Computed values

amorphous HfO2 with 6.7 F per nm², surface Hf atom (bonded to 5 O and F, and to Br of the adsorbate; 3.2 Å below the adsorbate-free surface's top heavy atom) beside reacted HBr (split into Br (on Hf) and H (on O)), coverage 0.84 per nm² by r2SCAN ΔSCF on r2SCAN+rVV10 geometries (remark: its lab check passed, but had no case like this; one small patch, and a learned potential made the glass; the surface is metastable, as it has a lower form; its calibration, in a metal, may not carry over; other products may be lower; less sure for a transition metal in a compound) => Hf 4f7/2 core-level binding energy (CLBE, from the surface's pre-adsorption vacuum level, aligned to one measured peak) 22.39 eV